First-principles data

According to r2SCAN ΔSCF, oxygen replacing nitrogen complexed with silicon replacing boron (O_{N}–Si_{B}) in hexagonal boron nitride (at the measured lattice, charge 0, atom: B with 2 N at 1.42 to 1.44 Å and 1 O at 1.44 Å, 1.4 Å from the defect) (remark: such values missed their lab check, which had only other elements) has a core-level B 1s binding-energy shift (relative to the perfect crystal) of 1.39 eV, an initial-state part of the B 1s shift (relative to the perfect crystal) of 1.33 eV and a final-state (screening) part of the B 1s shift (relative to the perfect crystal) of 0.06 eV.